Relaxed structures from a DFT study of a Si dangling bond (backed by three C) near the interface of nitrided SiO2 on the polar faces of 4H-SiC

They can include metastable forms and reference structures, such as a clean host or a free molecule. Learned potentials proposed many of the starting structures, and made any amorphous part.

A reaction's end (C83H6N14O62Si122), relaxed in HSE06:
287
Lattice="11.0972 0 0 -0.4268 11.089 0 -0.4669 -0.38 26.8402" pbc="T T T"
C 7.988 0.702 0.559
C 2.031 2.062 0.725
C 3.288 7.294 0.703
C 0.203 7.946 0.689
C 10.129 2.939 0.814
C 6.338 6.52 0.759
N 5.006 1.38 0.944
C 1.214 5.062 0.88
N 8.373 8.789 0.906
N 5.405 9.569 0.887
N 10.544 10.972 0.915
N 7.095 3.61 0.988
N 4.193 4.287 0.991
N 9.247 5.827 1.025
N 2.45 10.251 0.959
Si 9.73 1.135 1.325
Si 5.026 7.857 1.3
Si 1.991 8.552 1.344
Si 10.045 9.29 1.31
Si 7.102 10.009 1.273
Si 1.577 0.326 1.374
Si 6.681 1.905 1.366
Si 3.76 2.592 1.38
Si 0.765 3.334 1.438
Si 8.775 4.139 1.447
Si 5.842 4.781 1.449
Si 2.945 5.52 1.44
Si 8.046 7.079 1.418
Si 4.138 10.761 1.381
Si -0.162 6.252 1.481
C 9.682 1.137 3.224
C 4.992 7.778 3.21
C 1.99 8.501 3.239
C 10.124 9.242 3.219
C 7.127 10.033 3.197
C 1.577 0.383 3.26
C 6.709 1.86 3.254
C 3.712 2.595 3.271
C 0.745 3.338 3.302
C 8.83 4.092 3.31
C 5.854 4.834 3.312
C 2.881 5.569 3.305
C -0.122 6.292 3.329
C 7.976 7.061 3.289
C 4.14 10.737 3.263
Si 6.275 0.145 3.887
Si 3.285 0.874 3.9
Si 0.299 1.609 3.891
Si 8.406 2.357 3.897
Si 5.425 3.095 3.905
Si 2.453 3.834 3.92
Si 10.546 4.565 3.929
Si 7.555 5.334 3.929
Si 4.582 6.068 3.914
Si 1.589 6.791 3.916
Si 9.687 7.543 3.913
Si 6.696 8.303 3.869
Si 3.707 9.01 3.873
Si 0.72 9.742 3.881
Si 8.836 10.49 3.853
C 6.273 0.143 5.785
C 3.288 0.879 5.791
C 0.298 1.613 5.779
C 8.41 2.357 5.786
C 5.43 3.101 5.791
C 2.446 3.841 5.799
C 10.546 4.575 5.805
C 7.554 5.332 5.806
C 4.577 6.07 5.797
C 1.584 6.797 5.803
C 9.683 7.543 5.796
C 6.691 8.289 5.774
C 3.708 9.009 5.778
C 0.724 9.741 5.776
C 8.833 10.484 5.756
Si 1.579 0.376 6.397
Si 9.688 1.115 6.389
Si 6.703 1.867 6.413
Si 3.725 2.607 6.41
Si 0.734 3.341 6.405
Si 8.83 4.092 6.406
Si 5.848 4.832 6.422
Si 2.874 5.57 6.416
Si -0.132 6.311 6.41
Si 7.974 7.057 6.42
Si 4.992 7.79 6.42
Si 2.004 8.519 6.423
Si 10.114 9.264 6.411
Si 7.126 10.004 6.407
Si 4.138 10.735 6.413
C 1.581 0.372 8.275
C 9.688 1.111 8.263
C 6.701 1.872 8.298
C 3.73 2.613 8.286
C 0.735 3.345 8.282
C 8.823 4.1 8.276
C 5.843 4.833 8.308
C 2.875 5.572 8.293
C -0.14 6.319 8.284
C 7.974 7.054 8.311
C 4.99 7.785 8.31
C 2.002 8.52 8.319
C 10.115 9.268 8.303
C 7.124 10.003 8.3
C 4.136 10.735 8.308
Si 10.091 2.846 8.849
Si -0.12 -0.098 8.928
Si 7.983 0.642 8.92
Si 4.993 1.376 8.932
Si 2.033 2.086 8.879
Si 7.124 3.603 8.927
Si 4.141 4.337 8.946
Si 1.158 5.106 8.88
Si 9.261 5.819 8.931
Si 6.268 6.556 8.949
Si 0.288 8.031 8.949
Si 8.409 8.779 8.938
Si 5.416 9.503 8.943
Si 2.426 10.244 8.95
Si 3.285 7.29 8.955
C 2.043 2.076 10.737
C 10.084 2.845 10.691
C 1.157 5.12 10.736
C -0.113 -0.089 10.832
C 7.985 0.653 10.809
C 4.987 1.378 10.825
C 7.128 3.61 10.816
C 9.261 5.819 10.834
C 6.27 6.555 10.849
C 8.41 8.788 10.832
C 5.41 9.493 10.841
C 4.141 4.341 10.853
C 3.276 7.284 10.86
C 0.275 8.028 10.857
C 2.419 10.24 10.859
Si 0.728 3.345 11.125
Si 9.706 1.158 11.416
Si 6.694 1.888 11.426
Si 8.861 4.07 11.406
Si 7.119 10.023 11.428
Si 1.585 0.406 11.494
Si 3.699 2.612 11.456
Si 5.86 4.83 11.486
Si 2.833 5.553 11.476
Si -0.127 6.287 11.483
Si 7.979 7.063 11.459
Si 4.98 7.76 11.5
Si 1.979 8.508 11.482
Si 10.113 9.289 11.474
Si 4.137 10.739 11.451
C 0.731 3.339 12.847
C 9.726 1.188 13.311
C 6.677 1.901 13.294
C 8.902 4.05 13.291
C 7.975 7.09 13.346
C 7.115 10.047 13.294
C 4.134 10.727 13.339
C 3.679 2.626 13.366
C 5.901 4.834 13.409
C 2.803 5.516 13.396
C -0.136 6.262 13.436
C 4.96 7.732 13.432
C 1.959 8.501 13.37
C 10.105 9.322 13.39
C 1.585 0.429 13.481
Si 6.256 0.182 13.924
Si 0.354 1.855 13.872
Si 8.405 2.376 13.892
Si 2.199 3.753 13.868
Si -0.389 4.387 13.866
Si 7.691 5.329 13.931
Si 3.674 9.002 13.913
Si 8.801 10.58 13.918
Si 3.328 0.901 13.995
Si 5.413 3.132 13.99
Si 9.675 7.588 13.965
Si 6.673 8.342 13.972
Si 4.518 5.946 14.069
Si 1.562 6.747 14.075
Si 0.711 9.76 14.064
C 0.716 3.31 15.159
O 8.391 2.221 15.535
O 8.267 5.276 15.479
H 6.313 6.064 15.473
O 3.496 8.979 15.545
O 3.633 0.967 15.619
O 8.553 10.775 15.557
N 6.303 0.441 15.669
O 4.28 5.532 15.682
H 6.378 6.791 15.653
N 9.559 7.741 15.688
N 6.572 8.544 15.678
N 5.362 3.096 15.756
N 0.741 9.454 15.815
N 1.658 6.835 15.856
H 5.679 8.781 16.083
Si 7.921 0.796 16.165
H 0.693 3.284 16.246
H 7.337 8.959 16.181
Si 5.048 1.465 16.283
Si 2.14 8.474 16.282
Si 9.109 6.249 16.435
Si 4.921 4.46 16.734
Si -0.587 8.763 16.703
O 10.483 5.43 16.777
Si 0.703 6.283 17.208
O 7.919 0.877 17.748
O 6.048 5.185 17.673
O 8.241 6.666 17.701
O 0.091 7.704 17.742
O 2.606 8.474 17.81
O 9.753 9.656 17.825
O 4.893 1.49 17.901
O 3.884 3.886 17.866
Si 6.887 6.303 18.484
O 1.252 5.688 18.634
O 6.026 7.665 18.683
O 0.311 0.597 18.802
Si 3.993 2.544 18.771
O 2.511 1.96 18.99
Si 10.019 10.443 19.21
Si 7.636 0.382 19.25
O 6.058 10.32 19.29
Si 2.498 8.851 19.363
O 2.112 10.414 19.442
Si 1.723 0.713 19.588
Si 5.576 8.819 19.727
O 9.015 -0.243 19.763
O 7.461 5.756 19.887
Si 0.717 6.38 20.039
O 3.988 8.741 19.96
O 7.424 1.719 20.126
O 10.174 6.189 20.108
O 1.461 7.843 20.104
O 4.631 2.755 20.229
O -0.385 9.795 20.564
Si 8.824 5.495 20.725
O 8.946 3.87 20.855
O 6.242 8.449 21.139
O 1.376 0.862 21.174
Si 7.931 2.693 21.329
O 1.207 5.665 21.408
Si 5.143 2.597 21.748
Si 0.195 10.661 21.834
O 6.56 3.371 21.885
O 5.461 1.064 22.176
O 8.564 6.121 22.184
O 7.607 10.417 22.152
O 8.655 1.824 22.491
Si 6.621 9.199 22.5
O 10.517 0.022 22.787
O 4.009 3.11 22.761
O 1.259 9.912 22.8
Si 8.966 0.32 23.005
Si 1.306 5.774 23.01
O 5.334 9.801 23.26
O 7.359 8.149 23.432
Si 5.294 0.224 23.548
O 1.858 4.363 23.534
Si 7.741 6.595 23.471
O 2.345 6.918 23.464
O 6.406 5.704 23.673
O -0.083 6.099 23.755
O 3.731 0.207 23.865
Si 3.204 3.656 24.039
Si 2.037 10.358 24.157
O 8.609 0.005 24.567
O 4.59 7.316 24.684
O 6.139 0.854 24.797
O 4.212 4.68 24.779
Si 5.303 5.867 24.831
O 8.65 6.521 24.783
Si 2.997 7.527 24.799
O 2.565 9.057 24.929
O 1.519 0.142 25.125
O 2.657 2.537 25.072
Si 10.13 6.041 25.107
O -0.044 2.167 25.226
O 8.281 2.353 25.36
Si 7.603 0.858 25.524
O 9.977 4.465 25.487
Si 1.434 1.659 25.688
Si 9.739 2.906 25.838
O 2.548 6.719 26.139
O -0.302 7.138 26.138
O 6.115 5.881 26.22
H 0.787 4.688 26.631
